According to SevenNet-l3i5 (machine-learned potential), a neutral Te vacancy (site 1 of 2) in Sn2SSeTe2 (space group P3m1) (24-atom cell, from the pure elements) (remark: doubtful: it includes the strain energy of another functional's geometry) has a formation energy of -0.22 eV. According to DFT (PBEsol), a neutral H interstitial in TaNbCo6 (space group P-6m2) (24-atom cell, from the pure elements) has a formation energy of -0.34 eV. At the PET-OMat-S (machine-learned potential) level, the neutral iron vacancy (VFe) in tetragonal Fe1 Li1 P1 (space group P4/nmm, tetragonal) (supercell size: 24 atoms, reference: pure elements) shows a formation energy of 1.56 eV. According to PET-OMAD-S (machine-learned potential), the neutral tungsten vacancy (VW) in hexagonal Nb1 S4 W1 (space group P-6m2, hexagonal) (supercell size: 24 atoms, reference: pure elements) (remark: doubtful: it includes the strain energy of another functional's geometry) has a formation energy of 6.18 eV. According to r²SCAN+D3(BJ), the neutral magnesium vacancy (VMg) in cubic Ge3 Mg8 Si1 (space group Pm-3m, cubic) (supercell size: 24 atoms, reference: pure elements) (remark: doubtful) has a formation energy of 2.10 eV. According to r²SCAN+D3(BJ), the neutral arsenic vacancy (VAs) in monoclinic As1 Nb4 P3 (space group C2, monoclinic) (supercell size: 32 atoms, reference: pure elements) (remark: doubtful: it includes the strain energy of another functional's geometry) has a formation energy of 4.28 eV. At the DFT (PBE) level, a neutral interstitial copper atom (Cu_i) in β-cristobalite SiO2 (space group I-42d, tetragonal) (biaxially strained by +1% in the (001) plane, supercell of 24 atoms, oxygen-rich) shows a formation energy of 3.85 eV. According to LAK, the neutral carbon vacancy (VC) in hexagonal C1 Ge3 (space group P-6m2, hexagonal) (32-atom cell, Ge-rich growth conditions) (remark: doubtful: it includes the strain energy of another functional's geometry) has a formation energy of 2.94 eV. According to SevenNet-l3i5 (machine-learned potential), the neutral oxygen vacancy (VO) in orthorhombic O2 Zr1 (space group Ccce, orthorhombic) (biaxially strained by +2% in the (110) plane, supercell of 24 atoms, zirconium-rich) has a formation energy of 1.05 eV. At the DFT (LDA) level, a neutral silicon-on-iridium antisite (SiIr) in tetragonal Ir2 Si2 Y1 (space group I4/mmm, tetragonal) (supercell size: 25 atoms, reference: pure elements) shows a formation energy of 2.37 eV. According to DFT (PBE), the neutral tungsten vacancy (VW) in tetragonal Al1 Bi1 W1 (space group I4mm, tetragonal) (supercell size: 27 atoms, reference: pure elements) has a formation energy of -0.40 eV. At the DFT (PBE) level, the neutral antimony vacancy (VSb) (next to 1 Al and 3 In) in monoclinic Al2 Ga2 In1 Sb5 (space group Cm, monoclinic) (supercell size: 30 atoms, reference: pure elements) (remark: doubtful) shows a formation energy of 1.70 eV. According to optB86b-vdW, a neutral As vacancy (next to 1 As and 4 Br) in a sheet of As4P3Br3 (30-atom cell, from the pure elements) (remark: doubtful: it includes the strain energy of another functional's geometry) has a formation energy of 1.23 eV. At the SevenNet-l3i5 (machine-learned potential) level, the neutral scandium vacancy (VSc) (site 3 of 3) in orthorhombic Al1 In1 N8 Sc6 (space group Pmmm, orthorhombic) (supercell size: 32 atoms, reference: pure elements) shows a formation energy of 6.55 eV. At the DFT (PBE) level, the neutral silicon vacancy (VSi) (site 1 of 4) in monoclinic Ge2 Si1 (space group Pm, monoclinic) (24-atom cell, Si-rich growth conditions) shows a formation energy of 2.25 eV. At the DFT (LDA) level, the neutral cadmium vacancy (VCd) in rhombohedral Al1 Cd1 O4 Sc1 (space group R3m, rhombohedral) (supercell size: 28 atoms, reference: pure elements) (remark: doubtful: it includes the strain energy of another functional's geometry) shows a formation energy of 5.20 eV. According to DFT (PBEsol), the neutral oxygen vacancy (VO) (next to 3 Al) in monoclinic Al4 O8 Si1 (space group C2/m, monoclinic) (supercell size: 26 atoms, reference: pure elements) has a formation energy of 6.29 eV. According to PBE+D3(BJ), a neutral interstitial fluorine atom (F_i) in hexagonal Mo1 O4 W1 (space group P-6m2, hexagonal) (supercell size: 24 atoms, reference: pure elements) (remark: doubtful: the cells may differ in a second way, such as a distortion that only some of them made, so their differences needn't come from the stated change) has a formation energy of 1.38 eV. According to DFT (PBEsol), the neutral palladium vacancy (VPd) (site 1 of 2) in orthorhombic Pd1 Pt3 Si2 (space group Amm2, orthorhombic) (supercell size: 36 atoms, reference: pure elements) has a formation energy of 1.18 eV. According to MACE-MPA-0 (machine-learned potential), the neutral sulfur vacancy (VS) (next to 3 Ti) in hexagonal Mo1 S4 Ti1 (space group P-6m2, hexagonal) (supercell size: 24 atoms, reference: pure elements) (remark: doubtful: it includes the strain energy of another functional's geometry) has a formation energy of 1.39 eV. At the PBE+D3(BJ) level, a neutral interstitial oxygen atom (O_i) in vulcanite (CuTe) (space group Pmmn, orthorhombic) (32-atom cell, Cu-rich growth conditions) shows a formation energy of -0.01 eV. At the PET-MAD-S 1.6 (machine-learned potential) level, the neutral hafnium vacancy (VHf) in hexagonal Hf1 N2 Ta1 (space group P-6m2, hexagonal) (supercell size: 36 atoms, reference: pure elements) shows a formation energy of 1.81 eV. According to DFT (LDA), the neutral platinum vacancy (VPt) in a sheet of Pt1 Se2 (36-atom cell, Se-rich growth conditions) (remark: doubtful: it includes the strain energy of another functional's geometry) has a formation energy of 2.75 eV. At the DFT (PBEsol) level, the neutral sulfur vacancy (VS) (4-fold site) in a sheet of Ga2 Ni1 S4 (supercell size: 28 atoms, reference: pure elements) shows a formation energy of 1.17 eV. At the optB88-vdW level, the neutral niobium vacancy (VNb) in hexagonal C1 Nb2 P1 (space group P6_3/mmc, hexagonal) (supercell size: 32 atoms, reference: pure elements) (remark: doubtful: it includes the strain energy of another functional's geometry) shows a formation energy of 3.38 eV. According to DFT (PBEsol), the neutral rubidium vacancy (VRb) in cubic F6 K1 Rb1 Rh1 (space group F-43m, cubic) (supercell size: 36 atoms, reference: pure elements) has a formation energy of 5.08 eV. At the PET-OMAD-S (machine-learned potential) level, the neutral silicon vacancy (VSi) (next to 3 Ni, 1 Pt and 5 Ti) in orthorhombic Ni1 Pt1 Si2 Ti2 (space group Pmn2_1, orthorhombic) (supercell size: 24 atoms, reference: pure elements) shows a formation energy of 3.53 eV. At the DFT (LDA) level, the neutral sulfur vacancy (VS) (site 3 of 3) in monoclinic S5 Se3 Sn2 Zr2 (space group Cm, monoclinic) (supercell size: 24 atoms, reference: pure elements) (remark: doubtful) shows a formation energy of 1.57 eV. According to DFT (PBEsol), a neutral interstitial carbon atom (C_i) in rock-salt InN (space group Fm-3m, cubic) (32-atom cell, N-rich growth conditions) has a formation energy of 3.98 eV. At the DFT (PBE) level, the neutral gold vacancy (VAu) (site 2 of 2) in monoclinic Au2 S3 Sn1 (space group Cc, monoclinic) (supercell size: 36 atoms, reference: pure elements) shows a formation energy of 1.10 eV. According to DFT (PBEsol), the neutral cobalt vacancy (VCo) in cubic Au3 Co1 (space group Pm-3m, cubic) (32-atom cell, Co-rich growth conditions) has a formation energy of -0.72 eV. According to DFT (PBE), a neutral zirconium interstitial (Zr_i) in orthorhombic Hf1 O8 Zr3 (space group Pmm2, orthorhombic) (supercell size: 24 atoms, reference: pure elements) (remark: doubtful: it includes the strain energy of another functional's geometry) has a formation energy of 3.31 eV.